Calculated properties

Calculations on a Ti atom (in I3Ti; bonded to 3 I, and to Cl of the surface) of reacted TiI4 (split into ClI3Ti (with Cl from the slab, with no bond to the surface) and I (on Si)) on Si(100)-(2×1), with one Cl on each dimer atom (coverage 0.85 per nm²) with r²SCAN on r²SCAN+rVV10 geometries (remark: other products may be lower; less sure, as electrons probably drifted into a level that the hole pulls down) yield a Bader charge on Ti in the core-hole state, including the charge of the hole of 1.37 e and a screening electrons gained by the adsorbate with the core hole (Bader count, which overstates charge transfer) of 0.37.
With HISS, we obtain for a native fluorine interstitial (F_i) in alpha-CaF2 (M_tot = 1 μ_B at q = 0, M_tot = 0 μ_B at q = -1) (remark: the carrier changes its orbital on the way; from an extrapolated curve; such barriers missed their lab check, and real ones can be far lower) a classical barrier to hole trapping by the defect in charge state -1, from configuration-coordinate curves of 0.01 eV.
With HSE06-D3(BJ)//r²SCAN+rVV10, we obtain for the etch step (*O)3Si(OH) + H2O(g) + H2O(g) → (*O)2Si(OH)2 + *OH + H2O(g) (H2O breaking the Si-O back bond, with a second H2O as the proton's relay) on α-cristobalite SiO2(101) at 4.9 NH2/nm² (1.63 nm² surface cell) (remark: not checked against measurements; a better way to the gas may need less; the surface is metastable, as it has a lower form) a desorption energy E_des of the volatile product of 0.33 eV.
Calculations on oxygen interstitial near the heterointerface of an amorphous HfO2 film on amorphous InGaZn4O7 (4.0 Å from interface 2 in a-InGaZn4O7, bonded to 1 O for q = +2 and to 4 Zn for q = -2) with HISS (remark: one site in one model; not converged with the cell's size; the same calculation in HSE06 missed its lab check) yield a U_eff = E(q+1) + E(q−1) − 2E(q) at q = +1 of 0.14 eV and a U_eff = E(q+1) + E(q−1) − 2E(q) at q = 0 of 1.11 eV.
With r2SCAN meta-GGA, we obtain for interfacial Si in the Mo(110)/Si3N4(0001) coincidence interface (beta polymorph of Si3N4) (1.05 nm² of interface per solute atom, surface cell ratio 15:2, relative rotation 19.5°, residual Si3N4 strain 3.6% / 1.5%) (remark: not checked against measurements; an idealized interface, with no sites tried inside the Si3N4; the fracture surfaces are metastable; the parted face has a broken bond, near which the guest sits; includes a transfer of charge that parted faces wouldn't have) a free-surface segregation energy of a solute from a substitutional site in bulk Mo to the Si3N4 fracture surface (negative if bound) of -1.11 eV.
With RPBE//rev-vdW-DF2, we obtain for adsorbed CH2C(CH2)NC(CH2)N on Ni–Si-terminated NiSi(010) (lattice constants ordered b < a < c) (remark: the same calculation in rev-vdW-DF2 missed its lab check; the surface itself rearranges) a formation energy referenced to gas-phase CH4, NH3 and H2 of 7.14 eV.
With r2SCAN meta-GGA, we obtain for an In atom (with a share of the trapped electrons; neighbours O at 2.13, 2.14, 2.19 and 2.33 Å; nearest metal In at 2.92 Å; 2.01 Å from the defect) at an O vacancy (charge 0; the missing O was bonded to 4 In; nearest metals In at 1.4 Å, In at 2.0 Å, In at 2.4 Å, In at 2.5 Å and Zn at 3.3 Å) in amorphous In-Zn mixed oxide with a molar In-to-Zn ratio of 1:1 (remark: such values missed their lab check, which had only other elements; a learned potential made the glass) a ¹¹⁵In C_Q of -201 MHz and an EFG asymmetry parameter η of 0.62.
Calculations on copper replacing titanium (Cu_Ti) in anatase (O2Ti) (M_tot = 4 μ_B at q = +1, M_tot = 3 μ_B at q = 0) with DD-r²SCAN (remark: the same atoms are lower as another defect; the host also self-traps holes; such values missed their lab check) yield an E_opt (vertical), hole photoionization to the valence band from charge +1 of 2.13 eV.